BeCdGe2P4 (I-4) | DFT (LDA) (remark: doubtful) | electron effective mass m*: 0.39 m_0
Au₂SiS₃ (Cc) | vdW-DF3-opt1 | electron effective mass m*: 0.39 m_0
CdGaAlSeS2Te (P1) | rVV10 | electron effective mass m*: 0.17 m_0
Ag₂CuGaF₆ (C2/m) | DFT (r2SCAN) (remark: doubtful: two programs disagree under PBEsol) | electron effective mass m*: 0.89 m_0
ZnBAlS₄ (I-4) | DFT (r2SCAN) | electron effective mass m*: 0.51 m_0
CaBiAsO6 (P312) | DFT-PBEsol | electron effective mass m*: 0.41 m_0
Pb5SnS4Se2 (P-3m1) | mTASK | electron effective mass m*: 0.22 m_0
Al3N2P (P31m) | vdW-DF3-opt1 | electron effective mass m*: 0.25 m_0
BaSr₂Ga₃Sn₃H₃ (R3) | DFT (r2SCAN) (remark: doubtful) | electron effective mass m*: 0.26 m_0
LaY2Tl3Se6 (C2/m) | DFT-PBEsol (remark: doubtful) | electron effective mass m*: 0.85 m_0
LiCaN (P4₂/mmc) | DFT (r2SCAN) | electron effective mass m*: 0.30 m_0
ZnGeSe₂ (P3m1) | rev-vdW-DF2 | electron effective mass m*: 0.24 m_0
K₂CdPbO₄ (P2/m) | DFT-PBEsol | electron effective mass m*: 0.34 m_0
Ba₂AuInO₄ (P4/mmm) | DFT-PBEsol | electron effective mass m*: 0.28 m_0
Rb2In2As2O (C2/m) | DFT-PBEsol | electron effective mass m*: 0.13 m_0
CdMgZnTe3 (Cc) | PBEsol+D3 | electron effective mass m*: 0.11 m_0
Rb₂TeS₂ (Cmc2₁) | DFT (r2SCAN) | electron effective mass m*: 0.56 m_0
CaPbF₆ (R-3) | DFT-PBEsol (remark: doubtful: it relaxed to a cell whose proportions differ from the given one's by over 8%) | electron effective mass m*: 1.02 m_0
MgHg₃S₄ (P-43m) | r²SCAN+rVV10 | electron effective mass m*: 0.10 m_0
NaLi2ScP2 (P-3m1) | DFT (r2SCAN) | electron effective mass m*: 0.58 m_0
YTlSSe (P-6m2) | hybrid DFT (HSE06) (remark: doubtful) | electron effective mass m*: 0.48 m_0
Mg₂Cd₃HgS₆ (P3m1) | DFT (r2SCAN) | electron effective mass m*: 0.18 m_0
Ga₄Al₂BP₇ (R3m) | DFT-PBEsol | electron effective mass m*: 0.25 m_0
Ga₅N₂PAs₂ (Cm) | HISS+SOC | electron effective mass m*: 0.13 m_0